F-43m BeTe(100) on I-42d ZnSiAs2(100), fit 4 by r2SCAN+rVV10 with HSE06 band edges (remark: not checked against measurements) -> valence offset (film less substrate) 0.18 eV, conduction offset (film less substrate) 0.87 eV
PdSn3 on ZnSe(001) by r2SCAN meta-GGA -> interface energy 0.52 J/m²